Calculated properties

DFT-HSE06 gives the point defect Ti$_{V}$ (6-fold site) in vanadium molybdenum boride (V$_{3}$Mo$_{3}$B$_{4}$) in C2, no. 5 (1-in-9 replacement) a density of states within about 0.4 eV of the Fermi level of 0.312 states/eV per atom. SCAN+rVV10 predicts that the point defect Cu$_{Ru}$ (site 1 of 4) in Ru-Ir compound Ru$_{7}$Ir$_{3}$ in P-6m2, no. 187 (4.76% Cu doping) has a density of states within about 0.4 eV of the Fermi level of 0.835 states/eV per atom.